Crystal & Case & Functional & Remark & l = 1 component of the spin population in the atom's PAW sphere [electrons] \\
\hline
aluminium nitride & Li$_{Al}$–Ti$_{Al}$ center, charge 0, spin 1/2, about Cs symmetry, nucleus: Li with 4 N at 1.94 to 2.34 Å, part of the defect, 2.34 Å from the atom with the most spin & HSE06 & - & 0.002 \\
baddeleyite-type hafnium dioxide & Sn$_{Hf}$–Li$_{i}$ center, charge 0, spin 1/2, about C1 symmetry, nucleus: O with 3 Hf at 2.11 to 2.24 Å and 1 Sn at 2.20 Å, 2.2 Å from the atom with the most spin & HSE06 & this charge is never the stable one & 0.037 \\